Computed values

At the B3LYP-D4/C-PCM with 12 explicit outer waters level, the [Al(NO3)(OH)(H2O)4]⁺ cation in water (octahedral, singlet, ligand bound by 1 O; ligand, in any protonation state: nitrate) shows an avg. d(Al–O_ligand) of 2.009 Å, an average Al–OH bond length of 1.806 Å, a mean aluminum–oxygen distance for inner-sphere water ligands of 1.922 Å, a nHB donated to outer-shell waters of 7 and a number of hydrogen bonds donated to the solute by outer-shell water molecules of 3.